Simulation summary

When Cu2GaAlOSe3 (No. 1) is calculated with SevenNet-0 (machine-learned potential), the bulk modulus is 31 GPa.
When intermetallic V3Cu (No. 65) is calculated with PBEsol, the bulk modulus is 189 GPa.
When intermetallic W3RhAl4 (No. 65) is calculated with PBEsol, the bulk modulus is 198 GPa.
When intermetallic CaYCuGa (No. 216) is calculated with PBEsol, the bulk modulus is 60 GPa.
We ran PBEsol on AlPSSe3 (No. 1) and found that its bulk modulus is 22 GPa.
We ran PBEsol on scandium orthotantalate (No. 12) and found that its bulk modulus is 174 GPa.
We ran PET-MAD-S 1.6 (machine-learned potential) on MgCd2SSe2 (No. 71) and found that its bulk modulus is 70 GPa.
We ran PBEsol on MgIn2PbCl6 (R3) and found that its bulk modulus is 24 GPa.
When MgZn4S3Te2 (R3m) is calculated with MACE-MPA-0 (machine-learned potential), the bulk modulus is 45 GPa.
When Si3Ge11 (No. 160) is calculated with PBEsol, the bulk modulus is 73 GPa.
We ran HSE06 on KHI2 (No. 166) and found that its bulk modulus is 7 GPa.
We ran SevenNet-l3i5 (machine-learned potential) on intermetallic BaPtCuZn (No. 160) and found that its bulk modulus is 56 GPa.
When MgCd2BeS4 (Pm) is calculated with PBEsol, the bulk modulus is 64 GPa.
When NbMoGe4 (C2/m) is calculated with PBEsol, the bulk modulus is 167 GPa.
When scandium indium gallium nitride (Sc3In2GaN6) (No. 10) is calculated with r2SCAN, the bulk modulus is 202 GPa.
When strontium indium aluminum telluride (SrInAlTe4) (No. 125) is calculated with PBEsol, the bulk modulus is 25 GPa.
When ZrPdSi2 (R-3m) is calculated with PBEsol, the bulk modulus is 153 GPa.
When intermetallic Hf4Nb4ZnIn (No. 65) is calculated with PBEsol, the bulk modulus is 133 GPa.
We ran PET-OMat-S (machine-learned potential) on ordered RbNaSe0.5Te0.5 (No. 99) and found that its bulk modulus is 17 GPa.
We ran Stillinger-Weber (force field) on ordered ZnSe0.8Te0.2 (No. 44) and found that its bulk modulus is 72 GPa.
When Ag2Pd2Ni (P2/m) is calculated with r2SCAN (remark: doubtful), the bulk modulus is 142 GPa.
We ran PBEsol on BaYSe2F (No. 123) and found that its bulk modulus is 60 GPa.
We ran PET-OMAD-S (machine-learned potential) on ordered In0.25Al0.75Sb0.5As0.5 (No. 160) and found that its bulk modulus is 55 GPa.
We ran GFN1-xTB (tight binding) on Si5C3Ge2 (I-4m2) and found that its bulk modulus is 144 GPa.